Computed values

gaseous VOBr, name: bromooxovanadium
functional: ωB97M-V//ωB97X-D3(BJ)
ground-state multiplicity: 3

gaseous SbOF, name: fluorooxoantimony
functional: ωB97M-V//ωB97X-D3(BJ)
ground-state multiplicity: 1

gaseous Ti(NEt2)⁻, anion of: (diethylamido)titanium
functional: ωB97M-V//ωB97X-D3(BJ)
ground-state multiplicity: 3

gaseous WCl2Br, name: bromodichlorotungsten
functional: ωB97M-V//ωB97X-D3(BJ)
ground-state multiplicity: 4

gaseous Cu(acac)2, acac: acetylacetonate
functional: ωB97M-V//PBE0-D3(BJ)
spin multiplicity of the ground state: 2

gaseous RuF5, name: ruthenium pentafluoride
functional: ωB97M-V//ωB97X-D3(BJ)
ground-state multiplicity: 4

gaseous MoOCl2⁺, cation of: dichlorooxomolybdenum
functional: ωB97M-V//ωB97X-D3(BJ)
ground-state multiplicity: 2

gaseous TiI2, name: titanium diiodide
functional: ωB97M-V//ωB97X-D3(BJ)
ground-state multiplicity: 3

gaseous Pd(thd)2, thd: 2,2,6,6-tetramethyl-3,5-heptanedionato
functional: ωB97M-V//PBE0-D3(BJ)
spin multiplicity of the ground state: 1

gaseous WO(NMe2), name: (dimethylamido)oxotungsten
functional: ωB97M-V//ωB97X-D3(BJ)
ground-state multiplicity: 4

gaseous TiCl2(OEt)⁺, cation of: dichloro(ethoxo)titanium
functional: ωB97M-V//ωB97X-D3(BJ)
ground-state multiplicity: 1

gaseous Nb(NH2)4⁻, anion of: tetraamidoniobium
functional: ωB97M-V//ωB97X-D3(BJ)
remark: a ground state's spin is unsure; the ion is at best metastable
ground-state multiplicity: 3

gaseous Ir(OH)⁻, anion of: hydroxoiridium
functional: ωB97M-V//ωB97X-D3(BJ)
remark: a ground state's spin is unsure
ground-state multiplicity: 4

gaseous HfCl2(OtBu)⁻, anion of: (tert-butoxo)dichlorohafnium
functional: ωB97M-V//ωB97X-D3(BJ)
ground-state multiplicity: 1

gaseous WS2⁺, cation of: tungsten disulfide
functional: ωB97M-V//ωB97X-D3(BJ)
ground-state multiplicity: 2

gaseous BiPh⁺, cation of: phenylbismuth
functional: ωB97M-V//ωB97X-D3(BJ)
ground-state multiplicity: 2